First-principles data

- Ti3IrO in Cmcm, Mn substituting for Ir, 1 in 6: HSE06 hybrid DFT substitution energy 3.11 eV
- Ta2TiVFe2 in #12: r2SCAN meta-GGA transverse speed of sound in a polycrystal 2.843 km/s, elastic Debye temperature 392.3 K
- Ti5GeSb2 in I4/mcm, (101) surface, 11.5 Å film: DFT (PBEsol) surface energy 1.69 J/m2
- ordered Zr0.4Ti0.6C in #71: HSE06 hybrid DFT density of states within about 0.2 eV of the Fermi level 0.102 states/eV per atom
- MgPt5As in #123, substitutional silver impurity at the magnesium site, 1/4 substitution: r2SCAN meta-GGA substitution energy 3.07 eV
- Co4Ni, (110)-cut slab, thickness ≈ 8 Å, indexed as {210} in the underlying cubic cell, Ru substituted for the outermost Co: DFT (PBEsol) work function 4.42 eV
- YIr2O6, (11-20)-cut slab, film thickness ~10 Å, plane indexed on the ordered lattice, N replacing the outermost O atoms: MS-B86bl work function 5.60 eV
- Pd6AgAlGa in #42: r2SCAN meta-GGA formation energy -0.48 eV/atom